Crystal, Symmetry, System, Functional, Remark, Result, observed
ordered Si1.5Ge0.5C3, Cm, uniaxial strain ε = -2.4% along [100], DFT-HSE06, -, onset of strong absorption (10 per μm) 4.284 eV; reflectance at 589 nm 22.01 %; refractive index at 589 nm 2.767; extinction coefficient at 589 nm 0.003; refractive index at 193 nm 3.588; extinction coefficient at 193 nm 1.030, -
β-SnS, Cmcm, -1.6% uniaxial strain along [010], rev-vdW-DF2, -, onset of strong absorption (10 per μm) 1.247 eV; reflectance at 589 nm 55.99 %; refractive index at 589 nm 5.246; extinction coefficient at 589 nm 2.944; refractive index at 193 nm 0.960; extinction coefficient at 193 nm 2.038, "unstrained SnS (orthorhombic): refractive index = 3.6 (single crystal, infrared, extrapolated to zero wavelength, excluding lattice and free-carrier parts, infrared reflection)"
calcium molybdate (CaMoO4), P4/nbm, -, DFT-PBEsol, -, onset of strong absorption (10 per μm) 3.693 eV; reflectance at 589 nm 17.66 %; refractive index at 589 nm 2.450; extinction coefficient at 589 nm 0.000; refractive index at 193 nm 2.418, "CaMoO4 (powellite, tetragonal, I41/a): refractive index = 1.974 (at 589 nm)"
Cs2Cu2SnTe4, C222, -, B1WC, doubtful: the result may have an error that comes from the set-up or the analysis, onset of strong absorption (10 per μm) 1.375 eV; extinction coefficient at 589 nm 0.543, -
Na2CdBr4, Cmmm, uniaxial strain ε = -1.5% along [001], DFT-PBEsol, -, onset of strong absorption (10 per μm) 4.181 eV; reflectance at 589 nm 10.90 %; refractive index at 589 nm 1.986; extinction coefficient at 589 nm 0.000; refractive index at 193 nm 2.376; extinction coefficient at 193 nm 1.290, -
columbite-type tin dioxide, -, -, DFT-HSE06, -, onset of strong absorption (10 per μm) 5.143 eV; reflectance at 589 nm 9.734 %; refractive index at 589 nm 1.907; extinction coefficient at 589 nm 0.000; refractive index at 193 nm 2.141; extinction coefficient at 193 nm 0.307, SnO2 (P42/mnm): refractive index = 2 (mean index)
ordered Sn0.5Si2.5N4, Pm, +6.75% [010]/[001] shear strain, evGW@r2SCAN, -, onset of strong absorption (10 per μm) 6.403 eV; reflectance at 589 nm 10.40 %; refractive index at 589 nm 1.952; extinction coefficient at 589 nm 0.000; refractive index at 193 nm 2.350; extinction coefficient at 193 nm 0.155, -
FrKGaAgCl6, F-43m, lattice parameters set to FrKScAgCl6 values, RS-DDH, -, onset of strong absorption (10 per μm) 5.102 eV; reflectance at 589 nm 7.744 %; refractive index at 589 nm 1.771; extinction coefficient at 589 nm 0.000; refractive index at 193 nm 1.809; extinction coefficient at 193 nm 0.221, -
ordered Cd0.75Mg0.25S0.75Se0.25, P4/mmm, -, DFT-r2SCAN, -, onset of strong absorption (10 per μm) 3.005 eV; reflectance at 589 nm 25.23 %; refractive index at 589 nm 3.015; extinction coefficient at 589 nm 0.090; refractive index at 193 nm 1.839; extinction coefficient at 193 nm 1.859, -
ordered Tl2Cd0.5Hg0.5SiTe4, P-42m, -, MVS, -, onset of strong absorption (10 per μm) 2.200 eV; reflectance at 589 nm 32.70 %; refractive index at 589 nm 3.627; refractive index at 193 nm 1.527; extinction coefficient at 193 nm 2.235, -
chalcopyrite-type zinc tin phosphide, -, (001) plane strained biaxially by -1%, B3LYP, -, onset of strong absorption (10 per μm) 2.791 eV; reflectance at 589 nm 30.70 %; refractive index at 589 nm 3.480; extinction coefficient at 589 nm 0.132; refractive index at 193 nm 2.033; extinction coefficient at 193 nm 2.903, -
ordered Ga0.8Al0.2P, I-4m2, at 4.5 gigapascals, DFT-HSE06, -, onset of strong absorption (10 per μm) 3.756 eV; reflectance at 589 nm 26.18 %; refractive index at 589 nm 3.095; extinction coefficient at 589 nm 0.000; extinction coefficient at 193 nm 3.097, -
monoclinic Y2O3, C2/m, -, DFT-HSE06, -, onset of strong absorption (10 per μm) 6.491 eV; reflectance at 589 nm 10.51 %; refractive index at 589 nm 1.960; extinction coefficient at 589 nm 0.000; refractive index at 193 nm 2.540; extinction coefficient at 193 nm 0.113, "refractive index = 1.97 (B-type, at 589 nm, only one index listed)"
Ag3TiF7, R3m, -, DFT-PBEsol, -, onset of strong absorption (10 per μm) 2.497 eV; reflectance at 589 nm 14.86 %; refractive index at 589 nm 2.230; extinction coefficient at 589 nm 0.211; refractive index at 193 nm 1.872; extinction coefficient at 193 nm 0.617, -
ordered MgPbSTe0.5Se0.5, Pm, -, SOGGA11-X, -, onset of strong absorption (10 per μm) 4.075 eV; reflectance at 589 nm 17.17 %; refractive index at 589 nm 2.415; extinction coefficient at 589 nm 0.000; refractive index at 193 nm 2.373; extinction coefficient at 193 nm 1.608, -
Li3BiO4, I-43m, -, DFT-r2SCAN, -, onset of strong absorption (10 per μm) 2.353 eV; reflectance at 589 nm 17.67 %; refractive index at 589 nm 2.404; extinction coefficient at 589 nm 0.303; refractive index at 193 nm 2.631; extinction coefficient at 193 nm 0.273, -